a dielectric-dependent hybrid + spin-orbit coupling predicts that the junction between SrGeO3 and KSb0.25Nb0.75O3 on a (001) SrTiO3 substrate has a valence band lineup (first layer measured from the second layer) of 0.575 eV, a theoretical bandgap of the first layer of 2.206 eV and a theoretical bandgap of the second layer of 3.339 eV.
a dielectric-dependent hybrid + spin-orbit coupling predicts that the junction between SrHfO3 and Pb0.5Ba0.5SnO3 on a (001) LaInO3 substrate has a valence band lineup (first layer measured from the second layer) of -0.307 eV, a theoretical bandgap of the first layer of 6.386 eV and a theoretical bandgap of the second layer of 2.972 eV.
HSE06 + spin-orbit coupling gives Ge/Hg0.25Zn0.75S0.5Se0.5 on GaAs(110) a valence band lineup (first layer measured from the second layer) of 1.408 eV, a theoretical bandgap of the first layer of 0.711 eV and a theoretical bandgap of the second layer of 1.845 eV.
a dielectric-dependent hybrid + spin-orbit coupling gives the junction between β-Ga1.5Al0.5O3 and β-Ga1.25Al0.75O3 on a (−201) β-Ga1.25Al0.75O3 substrate (remark: this method failed a lab check: barrier for holes) a valence band lineup (first layer measured from the second layer) of 0.089 eV.